| compound | symmetry | case | method | remark | surface energy [J/m2] | measured |
|---|---|---|---|---|---|---|
| TiO2(B) | C2/m | (001) surface, 18.8 Å film | GGA-PBE | doubtful: it includes the strain energy of another functional's geometry | 0.4 | TiO2 (rutile, P42/mnm): mean surface energy = 2.2 J/m² (anhydrous surface) |